Calculated properties

Q: What does DFT (LDA) give for TaS2 (space group R-3m, #166) (+1.5% shear strain between [11-20] and [0001])?
A: The D(E) averaged from about 0.2 eV below to about 0.2 eV above E_F is 0.534 states/eV per atom and the ⟨v_F⟩ is 4.988 10⁵ m/s.

Task: estimate the hybrid DFT (HSE06) result for ScTaCo (space group P4/nbm, #125) (remark: doubtful: it includes the strain energy of another functional's geometry).
Answer: formation energy 0.03 eV per atom

Q: What does SevenNet-l3i5 (machine-learned potential) give for TiCoNi2 (space group P4/mmm) (+1% biaxial strain in the (001) plane)?
A: The V/N is 11.8 Å³ per atom.

Q: What does PBEsol+SOC give for V2MoS2Se4 (space group P3m1, #156)?
A: The calculated band gap is 0.00 eV.

Q: What does HSE12s give for URe2 (space group Cmcm, #63) (+3% biaxial strain in the (001) plane, other dimensions held)?
A: The D(E) averaged from about 0.4 eV below to about 0.4 eV above E_F is 0.793 states/eV per atom.

Task: estimate the DFT (r2SCAN) result for Cs3NaO8 (space group C2/m).
Answer: V/N 20.2 Å³ per atom

Task: estimate the DFT (r2SCAN) result for Sc2FeVO6 (space group R3) (-0.8% biaxial strain in the (0001) plane).
Answer: length of lattice vector a 5.154 Å

Task: estimate the MS-B86bl result for YbNi2As2 (space group I4/mmm).
Answer: V/N 15.9 Å³ per atom

Q: What does hybrid DFT (HSE06) give for VPbO2 (space group R-3m, #166) (spins up-up-down-down)?
A: The calculated band gap is 0.00 eV.

Task: estimate the rVV10 result for C8H7SbTe2 (space group P2_1, #4) (-1.5% biaxial strain in the (001) plane, other dimensions held).
Answer: calculated band gap 0.52 eV

Task: estimate the GFN1-xTB (tight binding) result for C3Si7 (space group Cm) (+1.6% biaxial strain in the (001) plane).
Answer: V/N 15.2 Å³ per atom

Q: What does DFT (r2SCAN) give for Rb4TlH5 (space group R-3m, #166)?
A: The hole effective mass m_h* harmonically averaged over directions is 0.752 m_0.

Q: What does rVV10 give for Sn4WSe10 (space group R3m, #160)?
A: The calculated band gap is 0.00 eV.

Q: What does hybrid DFT (HSE06) give for Zr2GeP3 (space group P-4m2, #115)?
A: The calculated band gap is 0.00 eV.

Q: What does PET-OMat-S (machine-learned potential) give for Pb7Se6Te (space group C2/m, #12)?
A: The minimum optical phonon frequency ω_min at the Γ point (imaginary modes negative) is 18.82 cm⁻¹.

Task: estimate the r²SCAN+rVV10 result for Ni6Al5Pb (space group Cmmm, #65).
Answer: V/N 12.6 Å³ per atom

Task: estimate the PBEsol+SOC result for Mn2RhAuSb2 (space group P-4m2, #115).
Answer: D(E) averaged from about 0.2 eV below to about 0.2 eV above E_F 0.312 states/eV per atom, maximum local spin moment 3.813 μB and magnitude of the largest atomic orbital magnetic moment 0.029 μB

Q: What does PET-OMAD-S (machine-learned potential) give for NaTlAu2I4 (space group I222, #23) (remark: doubtful: it relaxed to a cell whose proportions differ from the given one's by over 8%)?
A: The V/N is 35.2 Å³ per atom.

Q: What does hybrid DFT (HSE06) give for Mn6CoPtNi4 (space group Amm2, #38)?
A: The calculated band gap is 0.00 eV.

Task: estimate the PBEsol+SOC result for RuCoCuAl (space group P4mm, #99) (+3% shear strain between [001] and [110]).
Answer: D(E) averaged from about 0.2 eV below to about 0.2 eV above E_F 1.179 states/eV per atom, maximum local spin moment 1.019 μB and magnitude of the largest atomic orbital magnetic moment 0.066 μB

Task: estimate the DFT-PBEsol result for Pt3Ir2Co5 (space group P3m1, #156).
Answer: mass density 16.33 g cm⁻³, mean nearest-neighbour (NN) spacing 2.516 Å, length of lattice vector a 2.654 Å, c 21.08 Å and average distance from the Pt site to its 12 nearest neighbors 2.709 Å

Task: estimate the DFT-PBEsol result for Fe6TlSn (space group P4/mmm, #123) (no spin).
Answer: D(E) averaged from about 0.2 eV below to about 0.2 eV above E_F 2.270 states/eV per atom and relative energy vs. the run started from ferromagnetic order 347.8 meV per Fe atom

Q: What does PET-OMAD-S+D3(BJ) (machine-learned potential) give for RbMg4Bi3 (space group P4/mmm)?
A: The C44 is 11.31 GPa, the ν_H is 0.269, the polycrystalline longitudinal sound velocity is 2.934 km/s, the transverse wave speed c_T in a polycrystalline solid is 1.650 km/s and the Θ_D (elastic) is 176.5 K.

Task: estimate the DFT-PBEsol result for MgC2 (space group P42/mnm).
Answer: m_e* 0.43 m_0

Q: What does DFT (LDA) give for SrSiF (space group R-3m)?
A: The V/N is 19.0 Å³ per atom.

Task: estimate the SOGGA11 result for Ba4Si3O10 (space group I4/mmm, #139).
Answer: m_e* 0.51 m_0

Q: What does DFT (r2SCAN) give for ReIr3 (space group P6_3/mmc, #194)?
A: The mass density is 22.12 g cm⁻³, the mean nearest-neighbour (NN) spacing is 2.699 Å, the length of lattice vector a is 5.495 Å, the c is 4.379 Å and the average distance from the Re site to its 12 nearest neighbors is 2.724 Å.

Q: What does DFT (r2SCAN) give for BaCaAl4O8 (space group Pm, #6) (-1.5% biaxial strain in the (100) plane)?
A: The strong-absorption onset (α = 10 μm⁻¹) is 5.904 eV, the R(589 nm) is 8.427 %, the refractive index at 589 nm is 1.818, the optical extinction coefficient at a wavelength of 589 nm is 0.000, the refractive index at 193 nm is 2.132 and the optical extinction coefficient at a wavelength of 193 nm is 0.255.

Q: What does PET-OMAD-S (machine-learned potential) give for Cd5Zn2S6Se (space group R3m, #160)?
A: The minimum optical phonon frequency ω_min at the Γ point (imaginary modes negative) is 23.39 cm⁻¹.

Q: What does rev-vdW-DF2 give for Sc4Bi2SeS (space group I-4m2, #119) (on the lattice of In4Bi2SeS)?
A: The D(E) averaged from about 0.2 eV below to about 0.2 eV above E_F is 0.696 states/eV per atom.

Task: estimate the DFT-PBEsol result for Sr2LuIn3O8 (space group R-3m, #166).
Answer: Θ_D (elastic) 298.9 K

Q: What does MACE-MPA-0 (machine-learned potential) give for Ru3Ir2Ni2 (space group R-3m, #166) (-1% biaxial strain in the (10-10) plane)?
A: The E_strain is 4.481 meV/atom and the average in-plane normal stress (+ tensile, − compressive) is -5.455 GPa.